Calculated properties

HSE06 run on ScGaAl2O6(10-10) surface in P-3m1, t_film = 8.2 Å finished: E_vac − E_VBM = 7.2 eV
HSE12s run on NaCNS in Pnma, (110) surface, 9.6 Å film finished: E_vac − E_VBM = 6.1 eV
rVV10 run on ZrSn2PtSe8 in C2, two-dimensional structure, 2 ML finished: E_vac − E_VBM = 6.0 eV
BLYP run on CdSn3Se4(110) surface in P4/mmm, t_film = 5.9 Å finished: E_vac − E_VBM = 4.0 eV
vdW-DF2 run on Y2CI2 in R-3m, sheet, 1 layer finished: E_vac − E_VBM = 5.4 eV
PBEsol run on thortveitite-type Co2P2O7(110) surface, t_film = 5.0 Å finished: E_vac − E_VBM = 5.7 eV
HSE06 run on SrHgSn(11-20) surface in P63mc, t_film = 4.9 Å finished: E_vac − E_VBM = 3.2 eV
LDA run on Tl2Pd3Se4(110) surface in Fmmm, t_film = 10.8 Å finished: E_vac − E_VBM = 5.1 eV
HSE06 run on CsMgBi(100) surface in P4/nmm, t_film = 5.0 Å finished: E_vac − E_VBM = 2.8 eV
r2SCAN+D3(BJ)-ATM run on CuTa2O6(001) surface in P-1, t_film = 11.9 Å (remark: not the ground state) finished: E_vac − E_VBM = 5.4 eV
r2SCAN run on CaCu2S2(11-20) surface in P-3m1, t_film = 7.7 Å finished: E_vac − E_VBM = 4.0 eV
r2SCAN run on Al2O3 in C2/c, (001) surface, 11.6 Å film finished: E_vac − E_VBM = 6.5 eV
GAM run on Al2CO(110) surface in I-42d, t_film = 4.7 Å finished: E_vac − E_VBM = 4.8 eV
LDA run on Ga3N2P(110) surface in Cmc21, t_film = 10.2 Å finished: E_vac − E_VBM = 6.0 eV
PBEsol+D3(BJ) run on GaAl2AsSb2(100) surface in I-4m2, t_film = 10.6 Å finished: E_vac − E_VBM = 4.8 eV
TASK run on Sb2SSe2 in R3m, sheet, 2 layers (remark: doubtful) finished: E_vac − E_VBM = 5.8 eV
r2SCAN run on ordered Si0.5Sn0.5(10-10) surface in P-3m1, H-terminated 3.7 Å slab finished: E_vac − E_VBM = 5.0 eV
TASK run on Ca2BeN2 in I4/mmm, (100) surface, 7.0 Å film finished: E_vac − E_VBM = 1.1 eV
LDA run on LiSnBr3 in Cmc21, two-dimensional structure, 2 ML finished: E_vac − E_VBM = 6.6 eV
r2SCAN+D3(BJ)+SOC run on Ga4NP2As(11-20) surface in P3m1, t_film = 9.3 Å (remark: doubtful: the cells may differ in a second way, such as a distortion that only some of them made, so their differences needn't come from the stated change) finished: E_vac − E_VBM = 5.2 eV
optB86b-vdW run on YAgS2(001) surface in P-421m, t_film = 12.2 Å finished: E_vac − E_VBM = 5.5 eV
PBEsol run on ZnSiO3 in Pnc2, (010) surface, 10.8 Å film finished: E_vac − E_VBM = 6.8 eV
PBEsol run on SnGe3 in Cmcm, (001) surface, 4.2 Å film, hydrogen-capped finished: E_vac − E_VBM = 4.9 eV
HSE06 run on CsBC2F8(010) surface in P21/m, t_film = 11.3 Å finished: E_vac − E_VBM = 8.5 eV